Computed values

| crystal | symmetry | method | result |
|---|---|---|---|
| MoBiO4Cl | No. 12 | r2SCAN shifted to the HSE06 gap + SOC | RI (long-wavelength limit) 2.13; ε∞ 4.52; 589 nm refractive index 2.21; long-wavelength Δn 0.144; birefringence value (Δn) at λ = 589 nm 0.165; Abbe number 19 |
| Fe7Ti5O18 | P1 | r2SCAN+U shifted to the HSE06 gap | RI (long-wavelength limit) 2.38; ε∞ 5.66; 589 nm refractive index 2.47; long-wavelength Δn 0.174; birefringence value (Δn) at λ = 589 nm 0.210; direct absorption edge (α = 1 μm⁻¹) 1.53 eV |
| MgBiKS3 | No. 11 | r2SCAN shifted to the HSE06 gap + SOC | RI (long-wavelength limit) 2.42; ε∞ 5.86; 589 nm refractive index 2.77; long-wavelength Δn 0.332; birefringence value (Δn) at λ = 589 nm 0.625; direct absorption edge (α = 1 μm⁻¹) 2.31 eV |
| (NO2)OsF6 | Cmmm | r2SCAN+rVV10 shifted to the HSE06 gap | RI (long-wavelength limit) 1.66; ε∞ 2.75; 589 nm refractive index 1.68; long-wavelength Δn 0.249; birefringence value (Δn) at λ = 589 nm 0.264; Abbe number 35 |
| zinc gallium telluride (ZnGa2Te4) | No. 121 | r2SCAN shifted to the HSE06 gap + SOC | RI (long-wavelength limit) 3.02; ε∞ 9.13; 589 nm refractive index 3.51; long-wavelength Δn 0.033; birefringence value (Δn) at λ = 589 nm 0.056; direct absorption edge (α = 1 μm⁻¹) 1.28 eV |
| SnTi3O7 | No. 11 | r2SCAN shifted to the HSE06 gap | RI (long-wavelength limit) 2.40; ε∞ 5.76; 589 nm refractive index 2.53; long-wavelength Δn 0.084; birefringence value (Δn) at λ = 589 nm 0.117; direct absorption edge (α = 1 μm⁻¹) 2.76 eV |
| UCsO3 | No. 221 | r2SCAN+U shifted to the HSE06 gap | RI (long-wavelength limit) 2.10; ε∞ 4.43; 589 nm refractive index 2.16; Abbe number 26; direct absorption edge (α = 1 μm⁻¹) 4.60 eV; theoretical absorption threshold measured from the band-gap energy 0.91 eV |
| MgCa3Se4 | No. 123 | r2SCAN+rVV10 shifted to the HSE06 gap | RI (long-wavelength limit) 2.30; ε∞ 5.27; 589 nm refractive index 2.41; long-wavelength Δn 0.001; birefringence value (Δn) at λ = 589 nm 0.004; Abbe number 15 |
| Be3(PO4)2·2H2O | No. 15 | r2SCAN shifted to the HSE06 gap | RI (long-wavelength limit) 1.55; ε∞ 2.40; 589 nm refractive index 1.56; long-wavelength Δn 0.021; birefringence value (Δn) at λ = 589 nm 0.021; Abbe number 97 |
| Na2BeB2O5 | C2/c | r2SCAN shifted to the HSE06 gap | RI (long-wavelength limit) 1.54; ε∞ 2.38; 589 nm refractive index 1.55; long-wavelength Δn 0.079; birefringence value (Δn) at λ = 589 nm 0.082; Abbe number 74 |
| matlockite-type barium hydride bromide | - | r2SCAN+rVV10 shifted to the HSE06 gap | RI (long-wavelength limit) 1.92; ε∞ 3.67; 589 nm refractive index 1.96; long-wavelength Δn 0.007; birefringence value (Δn) at λ = 589 nm 0.006; Abbe number 29 |
| NbTl3Se4 | No. 217 | r2SCAN+rVV10 shifted to the HSE06 gap | RI (long-wavelength limit) 2.83; ε∞ 8.01; 589 nm refractive index 3.19; direct absorption edge (α = 1 μm⁻¹) 2.62 eV; theoretical absorption threshold measured from the band-gap energy 0.01 eV; direct absorption edge (α = 10 μm⁻¹) 2.94 eV |
| CuNa5F8 | No. 65 | r2SCAN shifted to the HSE06 gap | RI (long-wavelength limit) 1.40; ε∞ 1.97; 589 nm refractive index 1.43; long-wavelength Δn 0.017; birefringence value (Δn) at λ = 589 nm 0.021; Abbe number 24 |
| LiNbP2O8 | No. 12 | r2SCAN shifted to the HSE06 gap | RI (long-wavelength limit) 1.64; ε∞ 2.71; 589 nm refractive index 1.68; long-wavelength Δn 0.044; birefringence value (Δn) at λ = 589 nm 0.053; Abbe number 23 |
| ordered Hg0.25Cd0.75Cl2 | No. 166 | r2SCAN+rVV10 shifted to the HSE06 gap | RI (long-wavelength limit) 1.89; ε∞ 3.57; 589 nm refractive index 1.93; long-wavelength Δn 0.046; birefringence value (Δn) at λ = 589 nm 0.048; Abbe number 32 |
| Mo2MgCaO8 | No. 119 | r2SCAN shifted to the HSE06 gap | RI (long-wavelength limit) 1.97; ε∞ 3.88; 589 nm refractive index 2.01; long-wavelength Δn 0.097; birefringence value (Δn) at λ = 589 nm 0.104; Abbe number 31 |
| Bi2ClF5 | Immm | r2SCAN shifted to the HSE06 gap + SOC | RI (long-wavelength limit) 2.01; ε∞ 4.02; 589 nm refractive index 2.08; long-wavelength Δn 0.218; birefringence value (Δn) at λ = 589 nm 0.273; Abbe number 19 |
| Ca3PbTe4 | Cmmm | r2SCAN shifted to the HSE06 gap + SOC | RI (long-wavelength limit) 2.79; ε∞ 7.76; 589 nm refractive index 3.21; long-wavelength Δn 0.040; birefringence value (Δn) at λ = 589 nm 0.172; direct absorption edge (α = 1 μm⁻¹) 2.36 eV |
| RbNpVBr6 | P-31c | r2SCAN+U+rVV10 shifted to the HSE06 gap | RI (long-wavelength limit) 1.73; ε∞ 3.00; 589 nm refractive index 1.76; long-wavelength Δn 0.046; birefringence value (Δn) at λ = 589 nm 0.053; Abbe number 35 |
| SrEu(CN2)I2 | Cm | r2SCAN shifted to the HSE06 gap | RI (long-wavelength limit) 1.82; ε∞ 3.31; 589 nm refractive index 1.87; long-wavelength Δn 0.198; birefringence value (Δn) at λ = 589 nm 0.216; Abbe number 21 |
| C14H9Cl2N3O3S | No. 2 | r2SCAN+rVV10 shifted to the HSE06 gap | RI (long-wavelength limit) 1.91; ε∞ 3.65; 589 nm refractive index 2.02; long-wavelength Δn 0.437; birefringence value (Δn) at λ = 589 nm 0.520; direct absorption edge (α = 1 μm⁻¹) 2.55 eV |
| Hf2ON2 | No. 1 | r2SCAN shifted to the HSE06 gap | RI (long-wavelength limit) 2.48; ε∞ 6.14; 589 nm refractive index 2.58; long-wavelength Δn 0.042; birefringence value (Δn) at λ = 589 nm 0.049; Abbe number 20 |
| M-yttrium orthotantalate | No. 15 | r2SCAN shifted to the HSE06 gap | RI (long-wavelength limit) 2.03; ε∞ 4.14; 589 nm refractive index 2.07; long-wavelength Δn 0.090; birefringence value (Δn) at λ = 589 nm 0.097; Abbe number 43 |
| Cs2SeI6 | Fm-3m | r2SCAN+rVV10 shifted to the HSE06 gap | RI (long-wavelength limit) 2.71; ε∞ 7.37; 589 nm refractive index 3.48; direct absorption edge (α = 1 μm⁻¹) 1.66 eV; theoretical absorption threshold measured from the band-gap energy 0.29 eV; direct absorption edge (α = 10 μm⁻¹) 1.93 eV |
| DyCaKCl6 | No. 163 | r2SCAN+rVV10 shifted to the HSE06 gap | RI (long-wavelength limit) 1.64; ε∞ 2.69; 589 nm refractive index 1.66; long-wavelength Δn 0.016; birefringence value (Δn) at λ = 589 nm 0.017; Abbe number 44 |
| BiCsGeCl6 | No. 149 | r2SCAN+rVV10 shifted to the HSE06 gap | RI (long-wavelength limit) 1.88; ε∞ 3.52; 589 nm refractive index 1.94; long-wavelength Δn 0.014; birefringence value (Δn) at λ = 589 nm 0.019; Abbe number 19 |
| Fr3CrF6 | Fm-3m | r2SCAN+U shifted to the HSE06 gap | RI (long-wavelength limit) 1.57; ε∞ 2.48; 589 nm refractive index 1.59; Abbe number 72; direct absorption edge (α = 1 μm⁻¹) 7.33 eV; theoretical absorption threshold measured from the band-gap energy 1.73 eV |
| SbI2F6 | No. 2 | r2SCAN+rVV10 shifted to the HSE06 gap | RI (long-wavelength limit) 2.02; ε∞ 4.08; 589 nm refractive index 2.40; long-wavelength Δn 0.691; birefringence value (Δn) at λ = 589 nm 1.401; direct absorption edge (α = 1 μm⁻¹) 1.30 eV |
| PuTl2Br6 | No. 162 | r2SCAN+rVV10 shifted to the HSE06 gap | RI (long-wavelength limit) 2.02; ε∞ 4.10; 589 nm refractive index 2.26; long-wavelength Δn 0.088; birefringence value (Δn) at λ = 589 nm 0.408; direct absorption edge (α = 1 μm⁻¹) 1.86 eV |
| Ca2Fr3I2Cl5 | No. 139 | r2SCAN+rVV10 shifted to the HSE06 gap | RI (long-wavelength limit) 1.75; ε∞ 3.07; 589 nm refractive index 1.78; long-wavelength Δn 0.013; birefringence value (Δn) at λ = 589 nm 0.016; Abbe number 35 |
| C14H13BrO3 | No. 2 | r2SCAN+rVV10 shifted to the HSE06 gap | RI (long-wavelength limit) 1.73; ε∞ 2.98; 589 nm refractive index 1.76; long-wavelength Δn 0.222; birefringence value (Δn) at λ = 589 nm 0.246; Abbe number 30 |
| FeK3Cl5 | No. 97 | r2SCAN+U+rVV10 shifted to the HSE06 gap | RI (long-wavelength limit) 1.65; ε∞ 2.72; 589 nm refractive index 1.67; long-wavelength Δn 0.014; birefringence value (Δn) at λ = 589 nm 0.016; Abbe number 40 |